Relaxed structures from a DFT study of the aqueous equilibrium [ReO3(OH)(H2O)] + C2H5NO2 ⇌ [ReO3(C2H4NO2)(H2O)] + H2O; ligand, in any protonation state: glycinate

They can include metastable forms and fragments. Learned potentials proposed many of the starting structures.

A dissolved species (2 C, 6 H, 1 N, 6 O and 1 Re atoms, singlet), relaxed in B3LYP-D4 in a continuum of water:
16
pbc="F F F"
Re -0.421 -1.439 0.371
N 0.943 0.35 0.678
C 1.351 0.987 -0.583
C 0.357 0.638 -1.676
O 0.348 1.206 -2.759
O -0.464 -0.338 -1.38
H 0.438 1.013 1.273
H 1.758 0.037 1.214
H 2.329 0.593 -0.896
H 1.432 2.078 -0.487
O 0.91 -2.409 -0.098
O -1.829 -2.292 -0.144
O -0.428 -1.534 2.09
O -1.852 0.35 0.792
H -2.438 0.566 0.047
H -2.434 0.195 1.556

A dissolved species (2 C, 4 H, 1 N, 5 O and 1 Re atoms, singlet), relaxed in B3LYP-D4 in a continuum of water:
13
pbc="F F F"
Re 0.096 -1.682 0.404
N -0.954 0.362 0.255
C -0.155 1.334 -0.498
C 1.299 0.936 -0.394
O 1.491 -0.325 0.002
O 2.232 1.66 -0.668
H -1.106 0.69 1.214
H -1.88 0.232 -0.162
H -0.427 1.296 -1.564
H -0.289 2.363 -0.138
O 1.349 -2.859 0.499
O -0.724 -1.796 1.903
O -0.932 -2.211 -0.854

A dissolved species with 12 outer waters (2 C, 30 H, 1 N, 18 O and 1 Re atoms, singlet), relaxed in B3LYP-D4 in a continuum of water:
52
pbc="F F F"
Re 0.111 -2.19 -0.659
N 1.424 -0.875 0.618
C 1.544 0.51 0.143
C 1.003 0.632 -1.265
O 1.106 1.681 -1.915
O 0.404 -0.41 -1.731
H 1.03 -0.884 1.567
H 2.365 -1.312 0.668
H 2.589 0.851 0.156
H 0.961 1.19 0.781
O 1.503 -2.874 -1.401
O -1.197 -2.556 -1.732
O -0.111 -3.176 0.737
O -1.326 -0.846 0.33
H -1.731 -0.075 -0.175
H -1.11 -0.554 1.261
O -2.392 -0.9 -3.745
H -1.944 -0.029 -3.677
H -1.915 -1.473 -3.114
O -2.747 3.323 0.653
H -2.722 2.508 0.092
H -3.304 3.089 1.41
O 1.565 4.046 -0.568
H 1.474 3.196 -1.057
H 2.478 4.05 -0.241
O 0.326 2.176 3.483
H 0.169 2.842 2.758
H 1.285 2.175 3.625
O -1.273 1.668 -3.332
H -0.346 1.762 -3.016
H -1.478 2.479 -3.823
O -4.568 -0.277 -2.169
H -4.854 -1.073 -1.696
H -3.867 -0.587 -2.795
O -0.218 3.977 1.563
H -1.104 3.741 1.197
H 0.401 3.985 0.796
O 4.129 -1.873 0.718
H 3.967 -2.837 0.571
H 4.505 -1.813 1.609
O -2.537 1.11 -0.935
H -3.359 0.661 -1.253
H -2.08 1.379 -1.768
O -0.484 -0.278 2.761
H -0.944 -0.679 3.513
H -0.215 0.638 3.047
O 1.647 -4.668 2.355
H 0.969 -4.109 1.922
H 1.976 -4.13 3.092
O 3.36 -4.461 0.168
H 2.802 -4.616 0.967
H 2.731 -4.113 -0.491

A dissolved species with 12 outer waters (2 C, 30 H, 1 N, 18 O and 1 Re atoms, singlet), relaxed in B3LYP-D4 in a continuum of water:
52
pbc="F F F"
Re 0.062 -1.911 -1.109
N 1.023 0.112 -1.415
C 0.961 0.557 -2.813
C -0.253 -0.058 -3.481
O -0.702 0.376 -4.544
O -0.764 -1.076 -2.864
H 0.537 0.782 -0.815
H 2.003 0.084 -1.079
H 1.85 0.197 -3.353
H 0.925 1.652 -2.898
O 1.373 -2.606 -1.988
O -1.199 -3.087 -1.15
O 0.636 -1.901 0.508
O -1.433 -0.475 -0.304
H -2.028 0.012 -0.942
H -2.065 -0.927 0.355
O -0.187 0.759 2.006
H -0.056 1.739 1.987
H -0.595 0.508 1.155
O 3.792 -2.625 -0.27
H 3.027 -2.833 -0.836
H 3.861 -1.644 -0.329
O -3.247 0.828 -1.76
H -3.132 1.791 -1.757
H -3.362 0.575 -2.715
O -3.126 -1.509 1.364
H -3.927 -1.048 1.019
H -2.897 -1.065 2.216
O 3.124 -2.511 2.426
H 3.925 -2.729 2.926
H 3.367 -2.646 1.477
O -5.136 -0.18 0.016
H -5.576 0.555 0.47
H -4.534 0.246 -0.638
O 0.474 3.41 2.21
H 1.374 3.237 2.585
H 0.635 3.86 1.367
O 3.646 0.122 -0.233
H 3.286 0.258 0.684
H 4.324 0.8 -0.368
O -3.454 0.055 -4.354
H -2.501 0.128 -4.593
H -3.911 0.687 -4.93
O 2.511 0.176 2.223
H 2.699 -0.774 2.419
H 1.532 0.255 2.115
O -2.154 -0.252 3.624
H -1.427 0.197 3.124
H -2.709 0.467 3.965
O 2.876 2.651 3.336
H 3.671 3.059 2.96
H 2.879 1.722 3.002
